crystal, space group, theory, result
hexagonal Ni₃PtCu₃, P6₃/m, r2SCAN, magnitude of the Cu quadrupole coupling constant 5.33 MHz; highest Cu NQR frequency 2.67 MHz
trigonal RbSrAcCl₆, P-31c, r2SCAN+rVV10, magnitude of the Cl quadrupole coupling constant 4.46 MHz; highest Cl NQR frequency 2.32 MHz
CsLuMgSe3, Cmcm, r2SCAN+rVV10, magnitude of the Lu quadrupole coupling constant 817 MHz; highest Lu NQR frequency 172 MHz; principal component of the electric field gradient at the magnesium site -1.20 ×10²¹ V/m²; Mg quadrupolar asymmetry parameter η_Q 0.18; magnitude of the Mg quadrupole coupling constant 5.77 MHz; highest Mg NQR frequency 1.72 MHz
BaEuCu2Sb2, P-3m1, r2SCAN+rVV10, magnitude of the Eu quadrupole coupling constant 11.8 MHz; highest Eu NQR frequency 3.53 MHz; principal component of the electric field gradient at the copper site 7.55 ×10²¹ V/m²; Cu quadrupolar asymmetry parameter η_Q 0.00; magnitude of the Cu quadrupole coupling constant 40.2 MHz; highest Cu NQR frequency 20.1 MHz
tetragonal Sr₂Pt₄Sn₃As, P-4m2, r2SCAN, magnitude of the As quadrupole coupling constant 64.9 MHz; highest As NQR frequency 32.5 MHz
ScHf2In3, P4/mmm, r2SCAN, magnitude of the Hf quadrupole coupling constant 1251 MHz; highest Hf NQR frequency 268 MHz
Sr2Pd6SiB, R-3m, r2SCAN, magnitude of the B quadrupole coupling constant 0.123 MHz; highest B NQR frequency 0.062 MHz
TlNiAsBr6, P312, r2SCAN+U+rVV10, magnitude of the Br quadrupole coupling constant 198 MHz; highest Br NQR frequency 107 MHz
monoclinic CsBaCuBr₄, P2₁/m, r2SCAN+rVV10, magnitude of the Ba quadrupole coupling constant 43.7 MHz; highest Ba NQR frequency 24.6 MHz; principal component of the electric field gradient at the copper site 1.86 ×10²¹ V/m²; Cu quadrupolar asymmetry parameter η_Q 0.03; magnitude of the Cu quadrupole coupling constant 9.92 MHz; highest Cu NQR frequency 4.96 MHz
orthorhombic perovskite NaMgF₃, -, r2SCAN, magnitude of the Mg quadrupole coupling constant 0.594 MHz; highest Mg NQR frequency 0.159 MHz
monoclinic LaEuBr₄, C2/c, r2SCAN+rVV10, magnitude of the Eu quadrupole coupling constant 89.4 MHz; highest Eu NQR frequency 24.2 MHz
orthorhombic Mo₂NiPt, Pmmn, r2SCAN, magnitude of the Ni quadrupole coupling constant 2.14 MHz; highest Ni NQR frequency 1.08 MHz